Computed values

crystal	space group	method	lowest optical phonon at the zone centre (negative if imaginary) [cm⁻¹]
In₅AsAlP₇	R3m	PET-MAD-S 1.6 (machine-learned potential)	32.03
Zn₆Se₅Te	P-3m1	PET-MAD-S 1.6 (machine-learned potential)	-48.84
ZrNiSi₃	Cmmm	hybrid DFT (HSE06)	81.60
IrCo₂Pt₂	P4/n	MACE-MPA-0 (machine-learned potential)	71.58
Ba2TeSe2	I4/mmm	MACE-MPA-0 (machine-learned potential)	30.04
ZrPdAl	Imma	EAM (force field)	62.25
NbIr2Co	Amm2	PET-OMat-S (machine-learned potential)	98.38
TaNbRu2Co2	Imm2	PET-OMat-S (machine-learned potential)	-77.70